DFT results

Crystal; System; Theory; Remark; Result
subsurface B_i at the N-terminated ε-TaN(10-11) surface; 1.2 B atoms/nm², most stable site 2.15 to 4.3 Å deep; rev-vdW-DF2; this method missed its lab check on pure metals; "ΔE_abs for BH3(g) → B(abs) + 3/2 H2(g) (negative if exothermic) 3.02 eV; energy referenced to boron adsorbed on the surface 3.53 eV"
interstitial C impurity in the subsurface of Ru(10-15) (stepped); 1.0 C atoms/nm², most stable site 2.15 to 4.3 Å deep; rev-vdW-DF2; this method missed its lab check on pure metals; "C incorporation energy referenced to gaseous CH4 minus 2 H2 (negative means exothermic) 2.62 eV; energy referenced to carbon adsorbed on the surface 1.60 eV"
subsurface interstitial S under the W(100) surface; 1.2 S atoms/nm², most stable site 2.15 to 4.3 Å deep; r2SCAN+rVV10 on rescaled rev-vdW-DF2 geometries; "the same calculation in rev-vdW-DF2 missed its lab check on pure metals; a host atom moved far off its site"; "S absorption energy relative to H2S(g) − H2(g) (negative if exothermic) 3.12 eV; energy referenced to sulfur adsorbed on the surface 6.30 eV"
subsurface interstitial F under the Al-terminated Al3Ti(110) surface; 1.4 F atoms/nm², most stable site up to 2.15 Å deep; RPBE on rescaled rev-vdW-DF2 geometries; the same calculation in rev-vdW-DF2 missed its lab check on pure metals; "ΔE_abs(F) vs. HF(g) − ½ H2(g) (< 0 exothermic) 0.90 eV; energy referenced to fluorine adsorbed on the surface 2.15 eV"
subsurface interstitial Cl under the Ta(110) surface; 1.6 Cl atoms/nm², most stable site 2.15 to 4.3 Å deep; r2SCAN+rVV10 on rescaled rev-vdW-DF2 geometries; the same calculation in rev-vdW-DF2 missed its lab check on pure metals; "ΔE_abs(Cl) vs. HCl(g) − ½ H2(g) (< 0 exothermic) 2.47 eV; energy referenced to chlorine adsorbed on the surface 5.21 eV"
interstitial H in the subsurface of Al-terminated θ-CuAl2(001); 1.4 H atoms/nm², most stable site 2.15 to 5 Å deep; rev-vdW-DF2; this method missed its lab check on pure metals; "absorption energy of H relative to ½ H2(g) (negative = exothermic) 0.37 eV; energy referenced to hydrogen adsorbed on the surface 0.43 eV"
subsurface S_i at the Si/Ti-terminated C54-TiSi2(131) surface; axes a < b < c, 1.4 S atoms/nm², most stable site 2.15 to 4.3 Å deep; r2SCAN+rVV10 on rescaled rev-vdW-DF2 geometries; "the same calculation in rev-vdW-DF2 missed its lab check on pure metals; a host atom moved far off its site; metastable, as a structure with a displaced host atom lies over 1 eV lower"; "S absorption energy relative to H2S(g) − H2(g) (negative if exothermic) 2.80 eV; energy referenced to sulfur adsorbed on the surface 5.20 eV"